DFT results

Formula, Symmetry, Method, Net magnetic moment [μB/atom]
BaLi₂SiTe₄, I4̄2m, r2SCAN meta-GGA, 0.00
Ta5Nb5Mo2, C2/m, r2SCAN meta-GGA, 0.00
Ga3Te, R-3m, r2SCAN+rVV10, 0.00
B2 AlRu, -, revTPSS, 0.00
Br₉Cr₂Cs₃, P6₃/mmc, r2SCAN meta-GGA, 0.00
Li₂O₃Pd, C2/m, r2SCAN meta-GGA, 0.00
Cr3Si-type AlNb₃, -, DFT-LDA, 0.00
Ga₂Mg₄Pd, Cmmm, r2SCAN meta-GGA, 0.00
Na₂PRb, Pmmn, r2SCAN+rVV10, 0.00
Ge₂Te₃, C2, r2SCAN+rVV10, 0.00
Cu₂InLa, Fm3̄m, r2SCAN meta-GGA, 0.00
Al₅LaNi₂, Immm, r2SCAN meta-GGA, 0.00
OsZr₄, I4/m, r2SCAN meta-GGA, 0.00
F₆SnZr, Cmme, r2SCAN+rVV10, 0.00
Ca₄InRh, C2/c, r2SCAN meta-GGA, 0.00
O₅Sc₂Ti, Cmc2₁, r2SCAN meta-GGA, 0.00